Calculations on the etch step (*O)2Si(OH)2 + H2O(g) → (*O)Si(OH)3 + *OH (H2O breaking the Si-O back bond, with a neighbouring group of the surface as the proton's relay; once the site has reacted with 1 H2O) on a-SiO2 with a free-OH surface coverage of 1.4 groups/nm² (scission of the 1.63 Å bond at the Si with starting Si-O bonds of 1.61, 1.63, 1.63 and 1.64 Å, in-plane cell area 1.45 nm²) with r2SCAN+rVV10 (remark: one patch of a glass that a learned potential made; one site of one small amorphous model; other bonds change too; the surface is metastable, as it has a lower form) yield a length of the new Si-O bond in the product of 1.61 Å, a length of the new O-H bond in the product (shorter of two) of 0.96 Å and a length of the new O-H bond in the product (longer of two) of 0.96 Å.